Calculated properties

bare Mo(110), surface Mo atom (bonded to 10 Mo, and to Co of the adsorbate; level with the adsorbate-free surface's top heavy atom; one of 4 alike) beside the adsorbed product of the step CoCp2 → Co(C5H5)* + C5H5*, coverage 0.89 per nm² by PBEsol ΔSCF on r2SCAN+rVV10 geometries (remark: its lab check passed, but had no case like this; the product may have lower forms) => binding energy of the Mo 3d5/2 photoemission line (zero at the Fermi level, calibrated using one measured line) 227.72 eV, binding energy offset of the molybdenum 3d5/2 photoemission peak from the substrate's own peak -0.17 eV